crystal & space group & system & theory & remark & result & experiment \\
\hline
YZrN₂ & C2/m, monoclinic & - & vdW-DF3-opt1 & - & average volume per atom 13 Å³/atom & - \\
Li₃Tl & Fm3̄m, cubic & +1% biaxial strain in the (111) plane & DFT-r2SCAN & - & lattice parameter a 6.679 Å; calculated density 5.022 g/cm^3; ⟨d_NN⟩ 2.865 Å; shortest bond length from Li to its first coordination sphere 2.864 Å; maximum first-shell Li–neighbour separation r_max 2.901 Å; strain perpendicular to the (111) plane -0.306 % & unstrained Li3Tl (Fe3Al type (D0_3), Fm-3m): a = 6.671 Å \\
Ga₇N₃Sb₂As₂ & P1, triclinic & - & MS2 & doubtful: it includes the strain energy of another functional's geometry & formation energy -0.1 eV/atom & - \\
Sr₂LaBiO₆ & R3̄, rhombohedral & - & HISS & - & bulk modulus 120 GPa & - \\
LaLuSeS & Cm, monoclinic & - & r2SCAN+SOC & - & average volume per atom 24 Å³/atom & - \\
VNb & Cmmm & - & LDA (VWN) & - & mean density of states in a window of roughly ±0.2 eV centred on E_F 1.535 states/eV per atom; ⟨v_F⟩ 4.186 10⁵ m/s & - \\
CsAuCdTe₂ & Cmme, orthorhombic & - & vdW-DF3-opt2 & - & formation energy -0.6 eV/atom & - \\
TiIr₂Zn & P4/mmm, tetragonal & - & r2SCAN+SOC & - & formation energy -0.7 eV/atom & - \\